Calculated properties

compound	case	functional	remark	ΔE at s = 0.13 Å relative to the starting configuration [meV per 4-atom cell]	ΔE at s = 0.27 Å relative to the starting configuration [meV per 4-atom cell]	ΔE at s = 0.41 Å relative to the starting configuration [meV per 4-atom cell]	ΔE at s = 0.54 Å relative to the starting configuration [meV per 4-atom cell]	ΔE at s = 0.68 Å relative to the starting configuration [meV per 4-atom cell]
an SnS-type monolayer of SnS	at -1% biaxial strain, uniform polarization reversal at fixed lattice, s is the path length over all atoms	r2SCAN+rVV10	not checked against measurements	19.0	60.6	79.3	71.0	64.1